First-principles data

Compound  Case  Theory  Remark  Result
amorphous HfO2 with 6.7 OH/nm²  reaction O-H* + HfI4 → O-HfI3* + HI at a full inhibitor layer of ethanol (bound by EtOH + OH* → C2H5O* + H2O; 5.9 per nm²), slab cell with a surface area of 1.19 nm²  optB88-vdW//r²SCAN+rVV10  not checked against measurements; a lower path may exist; an unconfirmed saddle; one patch of a glass that a learned potential made  transition-state energy referenced to the reactants at infinite separation 0.24 eV; Ea from the adsorbed state 1.15 eV; inhibitor-induced shift in transition-state energy (inhibited minus uninhibited surface, each at its best site) 2.21 eV
β-Si3N4(0001) surface terminated with 6.0 OH nm⁻² and 6.0 NH nm⁻²  reaction [C4H12NSi]* + Ru(tmm)(CO)3 → [C4H12NSi]Ru(tmm)(CO)2* + CO (Ru(tmm)(CO)3 = tricarbonyl(trimethylenemethane)ruthenium) at a full inhibitor layer of bis(dimethylamino)dimethylsilane (bound by SiMe2(NMe2)2 + H* → SiC4H12N* + C2H7N; 2.0 per nm²), slab cell with a surface area of 1.50 nm²  ωB97M-V//r²SCAN+rVV10  not checked against measurements; an unconfirmed saddle; the slab has a lower form  transition-state energy referenced to the reactants at infinite separation 1.42 eV; Ea from the adsorbed state 1.84 eV
clean Ru(0001) surface  reaction Ru(acac)2(CO)2 → Ru(acac)(CO)2* + acac* (Ru(acac)2(CO)2 = bis(acetylacetonato)dicarbonylruthenium), slab cell with a surface area of 1.57 nm²  optB88-vdW//r²SCAN+rVV10  r2SCAN+rVV10 missed its lab check on barriers; a higher saddle may lie on the way; crowded by its periodic images  transition-state energy referenced to the reactants at infinite separation -2.61 eV
amorphous SiO2 with 4.1 OH/nm²  reaction [C2H5O]* + MoOCl4 → Cl* + [C2H5O]MoOCl3 at a full inhibitor layer of ethanol (bound by EtOH + OH* → C2H5O* + H2O; 3.4 per nm²), less one molecule per cell,, slab cell with a surface area of 1.45 nm²  HSE06-D3(BJ)//r²SCAN+rVV10  not checked against measurements; one patch of a glass that a learned potential made; the slab has a lower form  transition-state energy referenced to the reactants at infinite separation 0.38 eV; Ea from the adsorbed state 1.43 eV; E(adsorbed products) − E(separated reactants) -0.54 eV; reaction energy including product desorption, relative to the separated reactants 0.09 eV
clean W(110) surface  reaction [C2H5O]* + HfCl4 → Cl* + [C2H5O]HfCl3 at a full inhibitor layer of ethanol (bound by EtOH → C2H5O* + ½ H2; 6.7 per nm²), slab cell with a surface area of 1.48 nm²  optB88-vdW//r²SCAN+rVV10  not checked against measurements; a higher saddle may lie on the way; a lower path may exist; an unconfirmed saddle  transition-state energy referenced to the reactants at infinite separation 1.29 eV; Ea from the adsorbed state 1.84 eV
amorphous Al2O3 with 7.2 OH/nm²  reaction O-[C4H12NSi]* + MoO2Br2 → O-MoOBr2(O[C4H12NSi])* at a full inhibitor layer of bis(dimethylamino)dimethylsilane (bound by SiMe2(NMe2)2 + H* → SiC4H12N* + C2H7N; 1.8 per nm²), less one molecule per cell,, slab cell with a surface area of 1.11 nm²  r²SCAN+rVV10  not checked against measurements; an unconfirmed saddle; one patch of a glass that a learned potential made; other bonds change too; the slab has a lower form  transition-state energy referenced to the reactants at infinite separation -0.07 eV; Ea from the adsorbed state 1.49 eV